DFT results

Q: What does r2SCAN give for SiGe (F-43m) with In on 1.56% of the Si sites (3.7×10²⁰ cm⁻³) (ordered alloy, periodic array of neutral dopants, at the undoped r2SCAN lattice, no spin-orbit coupling) (remark: not checked against measurements)?
A: The Fermi-surface band velocity as a fraction of the undoped band's, corrected for folding by the dopant superlattice is 0.93, the unfolded spectral weight at the Fermi wave vector k_F is 81 %, the In character of the band at the Fermi surface is 5.2 % and the projected weight of the undoped band on the atom to be replaced, at the Fermi surface is 0.6 %.

Q: What does rev-vdW-DF2 give for SiH2N(CH3)2 adsorbed on Si-terminated Mo3Si(110)?
A: The closest N(ads)–Si(surf) contact is 1.96 Å, the closest Si(ads)–Mo(surf) contact is 2.48 Å, the minimum Si-Si bond length between adsorbate and surface is 2.58 Å, the closest H(ads)–Mo(surf) contact is 1.85 Å, the C-N bond length of the adsorbed species is 1.48 Å and the N-Si bond length of the adsorbed species is 1.92 Å.

Q: What does harmonic transition-state theory on optB88-vdW//rev-vdW-DF2 give for the reaction BN(C(CH3)(NCH3))(CH3)* → Me-amd* + B* on Ru(10-15) (Me-amd: N,N'-dimethylacetamidinate) (remark: the same calculation in rev-vdW-DF2 missed its lab check on barriers)?
A: The log10 of the forward rate coefficient in s⁻¹ at 200 °C is 3.4, the log10 of the forward rate coefficient in s⁻¹ at 300 °C is 5.0, the log10 of the forward rate coefficient in s⁻¹ at 400 °C is 6.1 and the log10(k_rev/s⁻¹) at 300 °C, per site at unit coverages is 5.3.

Task: estimate the r2SCAN result for an O atom (bonded to 3 In and 1 Ga; 3.67 Å from the defect) at an O vacancy holding one H (charge +1; as H on metal; the missing O was bonded to 3 In and 1 Ga; nearest metals Ga at 1.9 Å, In at 2.5 Å, In at 2.5 Å, In at 2.6 Å and Ga at 3.3 Å) in low-density amorphous InGaZnO₄ (5.53 g/cm³) (remark: such values missed their lab check; a learned potential made the glass).
Answer: ¹⁷O QCC (C_Q) 1.52 MHz and η (EFG) 0.53

Task: estimate the r²SCAN+rVV10 result for tBuCOOH adsorbed on Si0.5Ge0.5(100)-(2×1), with one H on each dimer atom (0.82 intact molecules per nm²) (remark: one random arrangement of the alloy; at best metastable, as a reacted form is lower in r2SCAN+rVV10).
Answer: minimum non-bonding H···H separation, adsorbate to surface 2.12 Å and maximum change in C–C bond length upon adsorption 0.015 Å

Task: estimate the r²SCAN+rVV10//rev-vdW-DF2 result for the dissociation step *CHCHCHCC → *CHCHCC + *CH on the (111) facet of Cu (remark: the same calculation in rev-vdW-DF2 missed its lab check).
Answer: intrinsic activation energy of the surface step, from the adsorbed reactant 1.65 eV

Task: estimate the optB88-vdW//r²SCAN+rVV10 result for Co(CO)3(NO) adsorbed on methylated amorphous SiO₂ with 2.8 Si-CH₃/nm² and 1.4 OH/nm² (model of SiOCH) (supercell area of 1.45 nm²) (remark: not checked against measurements; one patch of a glass that a learned potential made; the slab may have a lower form).
Answer: molecular adsorption energy (negative if bound) -0.63 eV

Q: What does r²SCAN+rVV10 give for monoclinic (P21/c) ZrO2 with Sr on 3.12% of the cation sites and compensating vacancies on 1.56% of the O sites (clamped to the polar phase's (111) plane at +2% biaxial strain, in its own lowest orientation, one quasi-random Zr31SrO63 cell)?
A: The effective number of nearest neighbors of Sr is 5.8, the average first-shell bond length of Sr is 2.418 Å, the effective number of nearest neighbors of Zr is 6.6, the average first-shell bond length of Zr is 2.138 Å, the effective number of nearest neighbors of O is 3.3 and the average first-shell bond length of O is 2.137 Å.